With the study of adsorption in HSE06+D4 (starting from r²SCAN's structures), we obtain for a (10-10) slab of NiCuSb$_{2}$ (P-3m1) a N adsorption energy (HSE06+D4) of 2.17 eV.